| Crystal | Symmetry | Method | Cell volume per atom [A^3/atom] |
|---|---|---|---|
| YScCu$_2$Te$_4$ | #10 | optB88-vdW | 28.0 |
| YRhAl$_5$ | #123 | MACE-MPA-0 (machine-learned potential) | 18.1 |
| In$_3$PSb$_2$ | #156 | DFT (LDA) | 30.7 |
| AlP | P42/mnm | PET-OMat-S (machine-learned potential) | 21.9 |